DFT results

We ran AM05 on RbKN₂F (space group C2/m) (remark: doubtful: it includes the strain energy of another functional's geometry) and found that its energy of mixing ΔE_mix (reference states: K₂N₂F and Rb₂N₂F, both in space group C2/m) is 4.426 meV atom⁻¹.